Computed values

With PBEsol, we obtain for AlTi [P63/mmc] a Debye temperature from elastic constants of 449.9 K.
Calculations on TiAgAl2 [I-4m2, No. 119] with r2SCAN yield a Debye temperature from elastic constants of 419.8 K.
With PBEsol, we obtain for RbLiSe [P4/nmm, No. 129] a Debye temperature from elastic constants of 221.2 K.
Calculations on beta-HGaO2 [Pmn2_1, No. 31] with PBEsol yield a Debye temperature from elastic constants of 720.5 K.
With PBEsol, we obtain for ScGaAl2N4 [P4mm, No. 99] a Debye temperature from elastic constants of 916.2 K.
With PBEsol, we obtain for Ba3SrO4 [Pm-3m] a Debye temperature from elastic constants of 324.3 K.
With PBEsol, we obtain for NbRuAl2 [I-4m2, No. 119] a Debye temperature from elastic constants of 386.2 K.
Calculations on ZrHfC [R3m, No. 160] with PBEsol yield a Debye temperature from elastic constants of 367.6 K.
Calculations on Sn2GeSi [P-4m2, No. 115] (+2.4% biaxial strain in the (001) plane) with PBEsol yield a Debye temperature from elastic constants of 282.7 K.
Calculations on AuAg2Sn [P-6m2, No. 187] with PBEsol yield a Debye temperature from elastic constants of 139.4 K.
With PBEsol, we obtain for HgZn2S3 [P3m1, No. 156] a Debye temperature from elastic constants of 259.1 K.
With PBEsol, we obtain for Pt3Al [I4/mcm] a Debye temperature from elastic constants of 307.9 K.
Experiment gives Pb (Fm-3m) a Debye temperature of 88 K (approximate value). Calculations on hexagonal close-packed Pb with PBEsol yield a Debye temperature from elastic constants of 106.6 K.
With PBEsol, we obtain for Ge3Si [P3m1, No. 156] (-4.5% biaxial strain in the (0001) plane) a Debye temperature from elastic constants of 383.5 K.
With PBEsol, we obtain for LiBeSb [P4/nmm, No. 129] a Debye temperature from elastic constants of 295.4 K.
In the lab, Cd (P63/mmc) shows a Debye temperature of 209 K (calorimetric, low-temperature limit). With PBE, we obtain for hcp Cd a Debye temperature from elastic constants of 104.8 K.
With PBEsol, we obtain for B3AlP4 [P3m1] a Debye temperature from elastic constants of 776.5 K.
With PBEsol, we obtain for NbGa3 [I4/mmm] a Debye temperature from elastic constants of 458.0 K.
In the lab, Hf (P63/mmc) at ambient pressure shows a Debye temperature of 252 K (99.96% purity). With PBEsol, we obtain for alpha-Hf (at 1.5 GPa) a Debye temperature from elastic constants of 241.5 K.
Calculations on BeZnS2 [P-4m2, No. 115] with PBEsol yield a Debye temperature from elastic constants of 476.0 K.
Measurements on BP (zincblende, F-43m) at ambient pressure find a Debye temperature of 1025 K. With PBEsol, we obtain for wurtzite BP (at 8 GPa) a Debye temperature from elastic constants of 1091 K.
With PBEsol, we obtain for SiSn [P-6m2, No. 187] (+1.5% biaxial strain in the (0001) plane) a Debye temperature from elastic constants of 307.2 K.
With PBEsol, we obtain for L10 PtZn [P4/mmm, No. 123] (at 2.5 GPa) a Debye temperature from elastic constants of 310.6 K.
Calculations on TaAl2 [P6/mmm, No. 191] with PBEsol yield a Debye temperature from elastic constants of 339.1 K.
Experimentally, GaN (P63mc) has a Debye temperature of 600 K (wurtzite). Calculations on alpha-GaN with PBEsol yield a Debye temperature from elastic constants of 615.6 K.
With r2SCAN, we obtain for Ta3VC4 [Cmmm, No. 65] a Debye temperature from elastic constants of 639.5 K.
With PBEsol, we obtain for B2AsSb [P-4m2, No. 115] a Debye temperature from elastic constants of 551.9 K.
Calculations on BaMg2As2 [C2/m, No. 12] with PET-OMAD-S (machine-learned potential) yield a Debye temperature from elastic constants of 307.0 K.
With PBEsol, we obtain for Ta3Mo [P4/mmm] a Debye temperature from elastic constants of 255.9 K.
When VB2 (P6/mmm) at ambient pressure is measured, the Debye temperature is 850 K (calorimetric, low-temperature specific heat). Calculations on AlB2-type VB2 [P6/mmm] (at 5 GPa) with PBEsol yield a Debye temperature from elastic constants of 1185 K.
Calculations on BeHgS2 [P-4m2] with LDA yield a Debye temperature from elastic constants of 289.0 K.
With PBEsol, we obtain for TaHfC2 [P4/mmm] a Debye temperature from elastic constants of 574.8 K.